| formula | space group | case | functional | remark | result |
|---|---|---|---|---|---|
| tetragonal Ag1 Al3 As2 Te2 | P4̄m2 | (100) biaxial strain, ε = +1.6% | DD-RSH-CAM | - | calculated smallest direct gap 1.654 eV |
| cubic Cu1 F6 Pd1 Rb2 | Fm3̄m | - | DFT-PBEsol | - | volume 14 Å³/atom |
| triclinic K4 P2 Pd1 S8 | P1̄ | - | B3LYP | - | calculated band gap 3.2 eV |
| Cs3Tl2InO6 | C2/m | - | HSEsol | doubtful: it includes the strain energy of another functional's geometry | energy of mixing from CsTlO2 and CsInO2 in the R-3m structure 0.599 meV/atom |
| V3PtS3Se5 | P3m1 | on the lattice of Sn3PtS3Se5 | DFT-r2SCAN | - | net magnetic moment 0.3 μB/atom |
| orthorhombic Cs2 F1 H2 I3 | Fmm2 | - | rSCAN | - | volume 40 Å³/atom |
| orthorhombic Pt1 Rh2 Zn1 | Cmmm | - | DFT-r2SCAN | - | density of states within about 0.2 eV of the Fermi level 0.836 states/eV per atom; mean Fermi velocity 4.710 10⁵ m/s; shear modulus (Hill average) 96.25 GPa; Young's modulus (Hill average) 254.1 GPa; Poisson's ratio (Hill average) 0.320; longitudinal speed of sound in a polycrystal 5.135 km/s |
| cubic B1 Co3 Sc1 | Pm3̄m | - | DFT (LDA) | - | net magnetic moment 0.1 μB/atom |
| cubic Mo1 Ti1 V2 | Fm3̄m | - | DFT (LDA) | - | bulk modulus 204 GPa |
| orthorhombic ordered Y₂Se₁.₅S₁.₅ | Pmc2₁ | - | DFT-PBEsol | - | hole mass (harmonic mean over directions) 0.907 m_e; shear modulus (Hill average) 36.24 GPa; Young's modulus (Hill average) 93.48 GPa; Poisson's ratio (Hill average) 0.290; longitudinal speed of sound in a polycrystal 4.885 km/s |
| SrGaTaS5 | C2/c | - | r2SCAN+D3(BJ) | - | hole mass (harmonic mean over directions) 0.291 m_e |
| rhombohedral F3 S1 Sc3 Se2 | R32 | - | DFT-r2SCAN | without LO-TO splitting | highest zone-center phonon frequency 379 cm-1 |
| NiAs-type magnesium selenide | P6₃/mmc | (0001) biaxial strain, ε = -0.75% | DFT-PBEsol | - | volume 20 Å³/atom |
| monoclinic Se3 Ta2 | P2₁/m | (010) biaxial strain, ε = -3% | r2SCAN+SOC | - | density of states within about 0.2 eV of the Fermi level 0.363 states/eV per atom; energy relative to the unstrained cell 18.77 meV/atom; mean in-plane stress, positive in tension -5.284 GPa |
| monoclinic In2 O7 Ti2 | C2/m | (001) biaxial strain, ε = -3% | DFT-HSE06 | - | lowest optical phonon at the zone centre (negative if imaginary) 94.68 cm⁻¹ |
| rhombohedral Au1 O2 Sc1 | R3̄m | - | PBEsol+U | - | mean electron effective mass 0.61 m_e |
| monoclinic Al2 N4 Sc1 Y1 | C2/m | - | r2SCAN+D3(BJ)-ATM | - | static dielectric constant 34 |
| tetragonal Ba2 H2 Se1 | I4/mmm | (100) in-plane biaxial strain of +1%, no out-of-plane cell relaxation | DFT-r2SCAN | - | energy relative to the unstrained cell 1.360 meV/atom; mean in-plane stress, positive in tension 0.877 GPa |
| cubic ordered Mg₀.₇₅Hg₀.₂₅Te | P4̄3m | pressurized to 2 GPa | B1WC | - | volume 32 Å³/atom |
| tetragonal Ga1 Ta1 W2 | P4/mmm | same cell size and shape as TaV₂Ga | WC | - | density of states within about 0.2 eV of the Fermi level 0.722 states/eV per atom; mean Fermi velocity 3.851 10⁵ m/s |
| rhombohedral Ge1 Sb1 Se3 | R3̄ | +1% [11̄00] uniaxial strain | r2SCAN+D3(BJ) | - | volume 27 Å³/atom |
| HfTaGe4 | C2/m | - | SG4 | - | formation energy -0.4 eV/atom |
| triclinic iodine(III) chloride | P1̄ | pressurized to 2 GPa | PET-OMAD-S+D3(BJ) (machine-learned potential) | - | lowest optical phonon at the zone centre (negative if imaginary) 63.70 cm⁻¹ |
| tetragonal Al2 Mg1 Se4 | I4̄2m | (001) in-plane biaxial strain of +3%, no out-of-plane cell relaxation | r2SCAN+D3(BJ) | without LO-TO splitting | highest zone-center phonon frequency 399 cm-1 |
| orthorhombic Ge1 Hf2 O8 Sn1 | C222 | - | DFT-r2SCAN | - | density 7.184 g/cm³; mean distance to the nearest neighbour 1.970 Å; lattice constant a 5.495 Å; lattice constant b 10.33 Å; lattice constant c 5.507 Å; mean distance from Sn to its 6 nearest neighbours 2.059 Å |
| trigonal Hf1 Se2 Sn1 Te2 | P3̄m1 | -2.4% [0001] uniaxial strain | rev-vdW-DF2 | without LO-TO splitting | highest zone-center phonon frequency 231 cm-1 |
| orthorhombic Si1 V5 | Cmmm | - | DFT-PBEsol | - | volume 13 Å³/atom |
| trigonal Co2 Cu1 Nb3 | P3̄m1 | +2% [112̄0] uniaxial strain | MACE-MPA-0 (machine-learned potential) | without LO-TO splitting | highest zone-center phonon frequency 248 cm-1 |
| CuZrSe2 | P-3m1 | on the lattice of LiZrSe2 | DFT-r2SCAN | - | density of states within about 0.2 eV of the Fermi level 0.428 states/eV per atom; mean Fermi velocity 4.884 10⁵ m/s; Drude plasma energy (mean over directions) 3.912 eV; Drude plasma energy (in the basal plane) 4.628 eV; Drude plasma energy (along c) 1.750 eV; resistivity times mean free path, ρλ (mean over directions) 17.58 10⁻¹⁶ Ω m² |
| tetragonal Ag1 Cl7 Cs1 Rb1 | I4̄m2 | - | DFT-r2SCAN | - | highest zone-centre vibration of the computed cell 352.7 cm⁻¹ |
| orthorhombic C1 N1 Ta1 Zr1 | Pmm2 | - | DFT-HSE06 | - | formation energy -1.2 eV/atom |
| orthorhombic In1 Sc2 Zr1 | Pmmm | - | MS-B86bl | - | formation energy -0.2 eV/atom |